Computed values

AlGa₂SbAs₂ (C222)
functional: BEEF-vdW
enthalpy of formation: 0.05 eV/atom

AlGa₄N₅ (R3m)
functional: GFN1-xTB (tight binding)
bulk modulus B0: 98 GPa

Zr₃ScC (Pm3̄m)
functional: DFT (r2SCAN)
remark: without LO-TO splitting
highest Γ-point phonon frequency: 498 cm-1

VNb2TaC4 (Pmmm)
functional: PET-MAD-S 1.6 (machine-learned potential)
lowest zone-center optical phonon frequency (negative if imaginary): 90.53 cm-1

YGe₂TaO₈ (I4̄m2)
functional: GAM
remark: doubtful: it includes the strain energy of another functional's geometry
enthalpy of formation: -2.07 eV/atom

NaAlSe2O8 (C2/m)
functional: SevenNet-0 (machine-learned potential)
enthalpy of formation: -1.35 eV/atom

BiLi₂Rb (R3̄m)
functional: DFT (PBEsol)
bulk modulus B0: 16 GPa

TiNi2Cu (I-4m2)
functional: DFT (PBEsol)
cell volume per atom: 11.6 Å^3/atom

ZnAu₂Ni (P4/mmm)
functional: PET-OMAD-S (machine-learned potential)
bulk modulus B0: 159 GPa

GaCuPdIr (F4̄3m), biaxially strained by +2% in the (001) plane, cell otherwise fixed
functional: rev-vdW-DF2
D(E) averaged from about 0.2 eV below to about 0.2 eV above EF: 0.360 states/eV per atom
average band velocity magnitude at EF: 5.549 10⁵ m/s
strain energy: 13.76 meV per atom
average in-plane stress (tensile positive): 7.482 GPa

AlGaSrTe₂S₂ (Pnc2)
functional: DFT (PBEsol)
enthalpy of formation: -1.01 eV/atom

AlPtGe (F4̄3m), fixed PtAlSn cell
functional: hybrid DFT (HSE06)
remark: without LO-TO splitting
highest Γ-point phonon frequency: 193 cm-1

Bi₃SbS₄F₄ (Pm)
functional: rVV10
remark: doubtful
hole conductivity effective mass (directional harmonic mean): 1.534 m₀

Ga₂InBSb₄ (R3m)
functional: DFT (LDA)
cell volume per atom: 27.0 Å^3/atom

Al₂Cs₂P₂S (C2/m), +2% equibiaxial strain in (001)
functional: DFT (r2SCAN)
calculated minimum direct band gap: 2.387 eV

IrSrGe₂ (R3̄m), +2.25% equibiaxial strain in (0001)
functional: vdW-DF3-opt1
cell volume per atom: 21.2 Å^3/atom

BiLu₂AsO₈ (C2), fixed Lu₂BiSbO₈ cell
functional: r2SCAN+rVV10
calculated minimum direct band gap: 1.785 eV

TiPtCuAl (F-43m), on the lattice of TiNiCuAl
functional: DFT (r2SCAN)
remark: doubtful
electron-phonon coupling constant λ: 0.274
electron mean free path λ (300 K): 4.952 nm

Ra2LaSbO6 (R-3)
functional: DFT (PBEsol)
elastic constant C33: 179.9 GPa
elastic constant C44: 51.01 GPa
VRH Poisson's ratio: 0.418
longitudinal wave velocity of the polycrystalline aggregate: 4.348 km/s
shear sound speed (polycrystalline): 1.629 km/s
Debye temperature (elastic): 216.6 K

MoVSi₃Ge (Cm), +4.5% equibiaxial strain in (100)
functional: PET-MAD-S 1.6 (machine-learned potential)
cell volume per atom: 14.3 Å^3/atom

CdCN₂ (cadmium cyanamide) (R3̄m), [112̄0] axis strained uniaxially by +1.5%
functional: DFT (r2SCAN)
strain energy: 0.748 meV per atom
applied uniaxial stress (σ > 0 for tension): 1.203 GPa

MnCu (P4/mmm), on the lattice of MnPd
functional: DFT (PBEsol)
calculated VBM–CBM gap: 0.00 eV

In₂Li₂S₃Se (C2)
functional: DFT (PBEsol)
cell volume per atom: 23.2 Å^3/atom

Au2AlAsS4 (P1)
functional: DFT (PBEsol)
low-frequency dielectric constant: 11.7